LaAg4 [I4/mmm] by DFT-r2SCAN => interband ε_2 at 0.5 eV 66, interband ε_2 at 0.75 eV 34, interband ε_2 at 1 eV 21, interband ε_2 at 1.25 eV 22, interband ε_2 at 1.5 eV 28, interband ε_2 at 2 eV 9.3
ScAuGa2 [Cmcm] by DFT-r2SCAN => interband ε_2 at 3 eV 18, interband ε_2 at 5 eV 7.7
CaMg6Ag6 [Immm] by DFT-r2SCAN => interband ε_2 at 3 eV 3.7, interband ε_2 at 5 eV 3.1
Mg3Ag2Al [P4/mmm] by DFT-r2SCAN => interband ε_2 at 3 eV 5.7, interband ε_2 at 5 eV 1.5
BaLaMg2Ru [P4/mmm] by DFT-r2SCAN => interband ε_2 at 0.5 eV 66, interband ε_2 at 0.75 eV 26, interband ε_2 at 1 eV 10, interband ε_2 at 1.25 eV 6.0, interband ε_2 at 1.5 eV 7.8, interband ε_2 at 2 eV 12
cubic Laves phase SrRh2 by DFT-r2SCAN => interband ε_2 at 3 eV 8.5, interband ε_2 at 5 eV 5.9
Ti2Au8Zn [C2/m] by DFT-r2SCAN => interband ε_2 at 0.5 eV 59, interband ε_2 at 0.75 eV 41, interband ε_2 at 1 eV 33, interband ε_2 at 1.25 eV 30, interband ε_2 at 1.5 eV 25, interband ε_2 at 2 eV 20
Pu2RuAg [P4/mmm] by DFT-r2SCAN => interband ε_2 at 0.5 eV 59, interband ε_2 at 0.75 eV 46, interband ε_2 at 1 eV 43, interband ε_2 at 1.25 eV 38, interband ε_2 at 1.5 eV 30, interband ε_2 at 2 eV 24
TiPd4Au2 [C2/m] by DFT-r2SCAN => interband ε_2 at 3 eV 15, interband ε_2 at 5 eV 5.4
Pd6In2Sb [P-62m] by DFT-r2SCAN => interband ε_2 at 0.5 eV 53, interband ε_2 at 0.75 eV 36, interband ε_2 at 1 eV 39, interband ε_2 at 1.25 eV 23, interband ε_2 at 1.5 eV 19, interband ε_2 at 2 eV 19
Mg2IrGa3 [R-3m] by DFT-r2SCAN => interband ε_2 at 3 eV 15, interband ε_2 at 5 eV 9.7
Ti5In [P-62m] by DFT-r2SCAN => interband ε_2 at 3 eV 15, interband ε_2 at 5 eV 5.4
Ga2Al5 [C2/c] by DFT-r2SCAN => interband ε_2 at 3 eV 5.7, interband ε_2 at 5 eV 1.1
Ti2RhPdAl2 [P-6m2] by DFT-r2SCAN => interband ε_2 at 0.5 eV 84, interband ε_2 at 0.75 eV 71, interband ε_2 at 1 eV 51, interband ε_2 at 1.25 eV 34, interband ε_2 at 1.5 eV 27, interband ε_2 at 2 eV 22
LaAu2InAl [P4/nmm] by DFT-r2SCAN => interband ε_2 at 3 eV 10, interband ε_2 at 5 eV 7.6
kagome LuV6Sn6 by DFT-r2SCAN => interband ε_2 at 0.5 eV 77, interband ε_2 at 0.75 eV 43, interband ε_2 at 1 eV 39, interband ε_2 at 1.25 eV 28, interband ε_2 at 1.5 eV 22, interband ε_2 at 2 eV 16
U3Fe2Ge7 [Cmmm] by DFT-r2SCAN => interband ε_2 at 3 eV 15, interband ε_2 at 5 eV 13
SrIn2Sn3 [C2/c] by DFT-r2SCAN => interband ε_2 at 3 eV 11, interband ε_2 at 5 eV 3.3
La2MgPd2 [P4/mbm] by DFT-r2SCAN => interband ε_2 at 3 eV 10, interband ε_2 at 5 eV 6.3
La3Ni6Zn5 [Immm] by DFT-r2SCAN => interband ε_2 at 3 eV 13, interband ε_2 at 5 eV 5.6
LaPt3Al2 [P6/mmm] by DFT-r2SCAN => interband ε_2 at 3 eV 6.4, interband ε_2 at 5 eV 11
Hf6PtIn2 [P-62m] by DFT-r2SCAN => interband ε_2 at 3 eV 13, interband ε_2 at 5 eV 10
Sr2InGe [Amm2] by DFT-r2SCAN => interband ε_2 at 3 eV 12, interband ε_2 at 5 eV 5.2
Ca3Zn9Ge2 [Immm] by DFT-r2SCAN => interband ε_2 at 0.5 eV 89, interband ε_2 at 0.75 eV 60, interband ε_2 at 1 eV 47, interband ε_2 at 1.25 eV 34, interband ε_2 at 1.5 eV 28, interband ε_2 at 2 eV 22